Compound	Symmetry	Case	Theory	Remark	Result
molybdenum disilicide	I4/mmm, No. 139	Au dopant on a Si site (AuSi)	PBEsol on r2SCAN geometries	not checked against measurements; may not be converged with the cell's size	defect formation energy of dissolved Au, chemical potentials fixed by bulk Au and bulk Si 2.73 eV
an isolated pair of neutral Ge and Hg atoms	-	lowest electronic state found, relative to the separate atoms	scalar-relativistic LDA	not checked against measurements	interatomic potential at 2.4 Å -1.036 eV